Computed values

Co2 Fe3 Ti2 in Cm by r2SCAN (remark: doubtful) → volume per atom 13 Å³ per atom
Al2Co5Ni in I4/mmm by PBEsol (remark: without LO-TO splitting) → highest Γ-point phonon frequency 376 1/cm
Cl7 Fe1 Te1 in P1 by LDA (remark: doubtful) → m_e* 6.50 m₀
Ag1 Al8 Ir1 Pt4 in P2/m by PBEsol → softest optical mode frequency at q = 0 (negative if unstable) 70.65 1/cm
Li5Ge in R32 by HSE06 → DOS within ~0.2 eV of E_F 0.276 states/eV per atom
Cr1 Hf4 N6 Nb1 in Amm2 by PET-OMat-S (machine-learned potential) → bulk modulus 221 GPa
As1 Mo1 P1 Ta1 in Imm2, -0.75% [100] uniaxial strain by r2SCAN → length of lattice vector a 3.284 Å, b-axis lattice constant 3.382 Å, c lattice constant 11.43 Å, D_calc 10.02 g/cc, avg. NN distance r_NN 2.502 Å, minimum distance from Ta to its nearest neighbors 2.522 Å
LiH3N3C3Se3Cl in R3m by HSE06+D3 → volume per atom 18 Å³ per atom